Simulation summary

compound, case, theory, imaginary frequency ν‡ (absolute value) [cm^-1], Hirshfeld charge of the first reactant fragment [e]
transition state of the gas-phase reaction RuO4 + SiCl(OSiH3)3 → RuO3(OSi(OSiH3)3)Cl, singlet path; second reactant: a molecular model of a chloride; surface modeled: silica, ωB97X-D3(BJ), 127, 0.21